First-principles data

At the LDA level, an ultrathin sheet of ε-InSe (3 ML) shows an E_vac − E_VBM of 5.69 eV.
According to LDA, the (100) face of Zr2N (space group P4_2/mnm) (t_film = 8.1 Å) has a work function of 2.78 eV.